{"formula": "Hf₇O₁₆Sr₂", "sg": "No. 148", "case": "at 300 K", "xc": "r2SCAN", "frequency at 50% cumulative lattice thermal conductivity for 100 nm grains [cm-1]": 74, "frequency at 90% cumulative lattice thermal conductivity for 100 nm grains [cm-1]": 171}
{"formula": "MnNiS₄", "sg": "No. 12", "case": "at 600 K", "xc": "r2SCAN+rVV10", "frequency at 50% cumulative lattice thermal conductivity for 100 nm grains [cm-1]": 101, "frequency at 90% cumulative lattice thermal conductivity for 100 nm grains [cm-1]": 169}
{"formula": "La₂O₆S", "sg": "No. 15", "case": "at 600 K", "xc": "r2SCAN", "frequency at 50% cumulative lattice thermal conductivity for 100 nm grains [cm-1]": 78, "frequency at 90% cumulative lattice thermal conductivity for 100 nm grains [cm-1]": 429}
{"formula": "CeK₂Se₄Sr", "sg": "No. 10", "case": "at 300 K", "xc": "r2SCAN+rVV10", "frequency at 50% cumulative lattice thermal conductivity for 100 nm grains [cm-1]": 63, "frequency at 90% cumulative lattice thermal conductivity for 100 nm grains [cm-1]": 130}
{"formula": "In₂O₉Sc₄", "sg": "No. 165", "case": "at 300 K", "xc": "r2SCAN", "frequency at 50% cumulative lattice thermal conductivity for 100 nm grains [cm-1]": 84, "frequency at 90% cumulative lattice thermal conductivity for 100 nm grains [cm-1]": 229}
{"formula": "Ca₂MgMnSe₄", "sg": "No. 10", "case": "at 600 K", "xc": "r2SCAN", "frequency at 50% cumulative lattice thermal conductivity for 100 nm grains [cm-1]": 74, "frequency at 90% cumulative lattice thermal conductivity for 100 nm grains [cm-1]": 157}
{"formula": "AgO₂Y", "sg": "No. 194", "case": "at 600 K", "xc": "r2SCAN", "frequency at 50% cumulative lattice thermal conductivity for 100 nm grains [cm-1]": 90, "frequency at 90% cumulative lattice thermal conductivity for 100 nm grains [cm-1]": 232}
{"formula": "Nb₂PtRuSn₂", "sg": "No. 122", "case": "at 300 K", "xc": "r2SCAN", "frequency at 50% cumulative lattice thermal conductivity for 100 nm grains [cm-1]": 71, "frequency at 90% cumulative lattice thermal conductivity for 100 nm grains [cm-1]": 175}